Computed values

When monoclinic niobium pentoxide (001) deposited on ReO3-type scandium fluoride (110) is calculated with r2SCAN+rVV10 with HSE06 band edges, the VBM of Nb₂O₅ relative to ScF₃ is 2.19 eV and the CBM of Nb₂O₅ relative to ScF₃ is -2.50 eV.
When tetragonal HgCdTe₂ (100) [zincblende (110)] deposited on zinc-blende silver iodide (110), coincidence cell 2 is calculated with r2SCAN+rVV10 (remark: not checked against measurements), the VBM of HgCdTe₂ relative to AgI is 0.36 eV and the CBM of HgCdTe₂ relative to AgI is -1.14 eV.